Calculated properties

C4H10F4GeS2 (P21/c, No. 14), under an applied pressure of 3 GPa by HSE06+D3(BJ) => theoretical smallest direct gap 6.076 eV